Simulation summary

We ran DFT-LDA on tetragonal NiIr5Ta2Ti2 in P4mm (remark: doubtful: it includes the strain energy of another functional's geometry) and found that its formation energy from the elements is -0.5 eV atom⁻¹.